## post-perovskite MgGeO3 in Cmcm, (110) surface, 10.8 Å film
LDA results
ionization potential: 6.4 eV

## chalcopyrite CuGaTe2(110) slab in I-42d, 6.4 Å thick layer
HSE06 results
ionization potential: 5.4 eV